Calculated properties

Crystal, Symmetry, Method, net spin moment [μB/atom]
Co3InSnS2, #166, r2SCAN+rVV10, 0.00
BeUO4, #141, r²SCAN, 0.00
GaSb, -, r2SCAN+rVV10, 0.00
KGaO2, #46, r²SCAN, 0.00
Cr3GeC, Cmcm, r²SCAN, 0.00
K3BeZn2Sb3, #189, r²SCAN, 0.00
NaSrYWO6, #216, r²SCAN, 0.00
KLiNiC2, Cm, r2SCAN+rVV10, 0.00
YScO3, #62, r²SCAN, 0.00
BaAg2Zn, #166, r²SCAN, 0.00
Li11Hf10O12N9, #71, HSE06, 0.00
Heusler Pd2TiAl, -, r2SCAN+rVV10, 0.00